DFT results

formula, case, functional, remark, result
oxygen–lutetium neutral-atom pair in isolation, "different orbitals for different spins, lowest state found", scalar-relativistic MP2, unlike r2SCAN's, net number of unpaired spins (0.4 Å apart) 1; net number of unpaired spins (0.6 Å apart) 1
iron–tin neutral-atom pair in isolation, "different orbitals for different spins, lowest state found", scalar-relativistic CCSD(T), unlike r2SCAN's, net number of unpaired spins (1.4 Å apart) 0.00
carbon–rhenium neutral-atom pair in isolation, "different orbitals for different spins, lowest state found", scalar-relativistic r2SCAN, -, net number of unpaired spins (0.2 Å apart) 1; net number of unpaired spins (0.25 Å apart) 1; net number of unpaired spins (0.3 Å apart) 1; net number of unpaired spins (0.35 Å apart) 1; net number of unpaired spins (0.4 Å apart) 1; net number of unpaired spins (0.45 Å apart) 1
free pair of neutral neon atoms, "different orbitals for different spins, lowest state found", scalar-relativistic PBE0, unlike r2SCAN's, net number of unpaired spins (0.4 Å apart) 0.00